Calculated properties

Compound; Space group; System; Theory; Remark; Result
β-gallium oxide; C2/m; Br(O) defect, on O bonded to 3 Ga at 1.91 Å on average, magnetization 0 μB per cell at charge +3 and 1 μB per cell at charge +2; DD-r2SCAN; "one charge is never the lowest (negative U); one vibration describes it poorly; from an extrapolated curve; such barriers missed their lab check, and real ones can be far lower"; "classical capture barrier from the configuration-coordinate curves (electron capture at charge +3) 0.39 eV; Marcus capture barrier (electron capture at charge +3) 0.26 eV"
zinc-blende gallium antimonide; -; V(Sb) defect, spin state with total moment 1 μB for defect charge 0 and 0 μB for defect charge -1; DFT-r2SCAN; "one charge is never the lowest (negative U); the same atoms are lower as another defect; one vibration describes it poorly; such barriers missed their lab check, and real ones can be far lower"; classical capture barrier from the configuration-coordinate curves (electron capture at charge 0) 0.12 eV
diamond cubic silicon; Fd-3m; Cd(Si) defect, spin state with total moment 2 μB for defect charge 0 and 1 μB for defect charge -1; DD-r2SCAN; "the spin is unsure; the carrier changes its orbital on the way; from an extrapolated curve; such barriers missed their lab check, and real ones can be far lower"; classical capture barrier from the configuration-coordinate curves (hole capture at charge -1) 0.52 eV
low quartz (silica); -; Hf(Si)–Fᵢ center, μ_tot(q = 0) = 1 μB, μ_tot(q = -1) = 0 μB, q = -1 in a metastable atomic configuration; HISS; "from an extrapolated curve; such barriers missed their lab check, and real ones can be far lower"; classical capture barrier from the configuration-coordinate curves (hole capture at charge -1) 0.14 eV
m-hafnium oxide; -; C(O)–Sn(Hf) center, on O bonded to 3 Hf at 2.08 Å on average, magnetization 1 μB per cell at charge +3 and 0 μB per cell at charge +2; DFT-HSE06; "it has rearranged away from the named sites; one charge is never the lowest (negative U); such barriers missed their lab check, and real ones can be far lower"; "classical capture barrier from the configuration-coordinate curves (electron capture at charge +3) 0.94 eV; Marcus capture barrier (electron capture at charge +3) 1.00 eV"
wurtzite aluminum nitride; -; Ge(Al)–V(N) center, spin state with total moment 0 μB for defect charge -2 and 1 μB for defect charge -3; HISS; such barriers missed their lab check, and real ones can be far lower; "classical capture barrier from the configuration-coordinate curves (electron capture at charge -2) 0.01 eV; Marcus capture barrier (electron capture at charge -2) 0.04 eV"
HfSiO₄ (hafnium silicate); I4₁/amd; B(Si) defect, spin state with total moment 2 μB for defect charge +1 and 1 μB for defect charge 0; DD-r2SCAN; "the same atoms are lower as another defect; the carrier changes its orbital on the way; from an extrapolated curve; such barriers missed their lab check, and real ones can be far lower"; classical capture barrier from the configuration-coordinate curves (hole capture at charge 0) 0.00 eV
A-lanthanum oxide; -; C(O) defect, μ_tot(q = +4) = 0 μB, μ_tot(q = +3) = 1 μB, q = +3 in a metastable atomic configuration; DD-r2SCAN; "it has rearranged away from the named sites; one charge is never the lowest (negative U); the host also self-traps holes; such barriers missed their lab check, and real ones can be far lower"; "classical capture barrier from the configuration-coordinate curves (hole capture at charge +3) 0.68 eV; Marcus capture barrier (hole capture at charge +3) 0.89 eV"